Compound, Symmetry, System, measured, Method, Remark, Result
RhBi2, P21/c, holes, -, HSE06 + SOC, -, Seebeck coefficient at 600 K and a carrier concentration of 1e+18 cm⁻³ 15 μV/K; Seebeck coefficient at 600 K and a carrier concentration of 1e+19 cm⁻³ 19 μV/K; Seebeck coefficient at 600 K and a carrier concentration of 1e+20 cm⁻³ 57 μV/K; Seebeck coefficient at 600 K and a carrier concentration of 1e+21 cm⁻³ 88 μV/K
CdZnO2, Pmn21, -, -, r2SCAN meta-GGA, signs depend on the cell's orientation, piezoelectric coefficient d15 24.1 pC/N; piezoelectric coefficient d24 -19.4 pC/N; piezoelectric coefficient d31 5.5 pC/N; piezoelectric coefficient d32 -14.7 pC/N; piezoelectric coefficient d33 11.6 pC/N
La2Y2Rh3, I213, -, -, r2SCAN meta-GGA, -, free-carrier plasma frequency 2.4 eV; rms Fermi velocity 0.31 ×10⁶ m/s; Allen–Dynes logarithmically averaged phonon energy 6.6 meV; Allen–Dynes root-mean-square phonon frequency ω2 9.1 meV; EPC constant λ × second moment of the phonon energy ⟨ω²⟩ 52 meV²; median phonon energy weighted by α²F(ω)/ω 6.2 meV
tetragonal ordered BeTe0.75Se0.25, P-4m2, -, -, r2SCAN meta-GGA, signs depend on the cell's orientation, second-harmonic generation coefficient d31 5.88 pm/V
tetragonal Ta5As4, I4/m, -, -, PBEsol + SOC, -, energy below which phonons contribute half of the electrical resistivity at 77 K 15 meV
hexagonal SnCuLa3Se7, P63, -, -, r²SCAN+rVV10, -, lattice vibrational free energy at 50 K 23 meV per atom; lattice vibrational free energy at 100 K 18 meV per atom; lattice vibrational free energy at 200 K -7 meV per atom; lattice vibrational free energy at 298 K -43 meV per atom; lattice vibrational free energy at 600 K -198 meV per atom; lattice vibrational free energy at 1000 K -463 meV per atom
trigonal molybdenum hemicarbide, P-31m, -, "Mo2C (hexagonal, P63/mmc): resistivity = 41 μΩ cm (single crystal, along c, approximate, annealed at 2200 C for 4 h); Mo2C (phase not stated): resistivity = 71 μΩ cm", r2SCAN meta-GGA, -, ρa(300 K) 48 μΩ·cm; c-axis resistivity at 300 K 50 μΩ·cm
monoclinic Zn2K2Si8O19, C2, -, -, r2SCAN meta-GGA, -, C44 33.2 GPa; C55 38.7 GPa; C66 41.5 GPa; C15 -12.4 GPa; C25 3.2 GPa; C35 -15.4 GPa